Computed values

At the DFT (LDA) level, KGaSiS4 [I-4] shows a bulk modulus of 29 GPa.
According to MACE-MPA-0 (machine-learned potential), rhombohedral ordered Zn0.8Hg0.2Te [R3m] has a bulk modulus of 43 GPa.
At the hybrid DFT (HSE06) level, hexagonal B6 Hf1 Sc2 [P6/mmm] shows a bulk modulus of 221 GPa.
According to vdW-DF2, WSnS2Se2 [P-3m1] has a bulk modulus of 35 GPa.
According to hybrid DFT (HSE06), trigonal Al2 Ba1 Cu2 Mg1 [P-3m1] has a bulk modulus of 50 GPa.
According to SevenNet-l3i5 (machine-learned potential), orthorhombic C1 N3 Ti4 [Amm2] has a bulk modulus of 255 GPa.
At the MACE-MPA-0 (machine-learned potential) level, Zr3HfZn4 [P4/mmm] shows a bulk modulus of 106 GPa.
According to DFT-PBEsol, monoclinic La4 O2 S3 Te1 [Cm] has a bulk modulus of 77 GPa.
According to hybrid DFT (HSE06), CaPdGa2Ge [I4mm] has a bulk modulus of 81 GPa.
At the DFT-PBEsol level, tetragonal Mo1 O4 Sn1 [I41md] (remark: not the ground state) shows a bulk modulus of 217 GPa.
At the PET-OMat-S+D3(BJ) (machine-learned potential) level, hexagonal As1 Br1 Se1 [P63mc] shows a bulk modulus of 23 GPa.
At the DFT-PBEsol level, cubic Cu1 Ru7 [Fm-3m] shows a bulk modulus of 315 GPa.
At the DFT-PBEsol level, tetragonal Ge1 Hg1 Rb2 Se4 [I-42m] shows a bulk modulus of 22 GPa.
At the DFT-PBEsol level, GaAs [Cmc21] shows a bulk modulus of 69 GPa. Measurements on GaAs (zincblende, F-43m) find a bulk modulus of 74.8 GPa.
At the DFT-PBEsol level, tetragonal Ge2 Hg1 Mg1 P4 [I-4] shows a bulk modulus of 72 GPa.
At the MACE-MPA-0 (machine-learned potential) level, Ca2Pd3Sb [R-3m] shows a bulk modulus of 72 GPa.
At the PET-MAD-S 1.6 (machine-learned potential) level, orthorhombic ordered Cd0.75Zn0.25Te [Pmm2] shows a bulk modulus of 40 GPa.
At the hybrid DFT (HSE06) level, monoclinic strontium metavanadate [C2/m] shows a bulk modulus of 42 GPa.
At the DFT-PBEsol level, In3Al2GaP6 [C2/m] shows a bulk modulus of 93 GPa.
At the PET-OMat-S (machine-learned potential) level, rhombohedral Ag1 Al3 Zr2 [R-3m] shows a bulk modulus of 111 GPa.
According to PET-MAD-S 1.6 (machine-learned potential), La2PtAl [Amm2] has a bulk modulus of 59 GPa.
At the PET-MAD-S 1.6 (machine-learned potential) level, rhombohedral Au1 Ba1 Ga1 Sr1 [R3m] shows a bulk modulus of 14 GPa.
According to PET-OMat-S (machine-learned potential), cubic Au4 In1 Sr1 [F-43m] has a bulk modulus of 79 GPa.
According to DFT-PBEsol, cubic Ca4 F1 H7 [P-43m] has a bulk modulus of 51 GPa.